DFT results

Calculations on gaseous Zr(NCO)(OMe)3⁻ (doublet, anion of: (isocyanato)trimethoxozirconium) with ωB97X-D3(BJ) yield a lowest net spin population on one methoxy moiety from Hirshfeld partitioning of 0.03 and a highest sum of Hirshfeld atomic spin populations over one methoxido ligand of 0.04.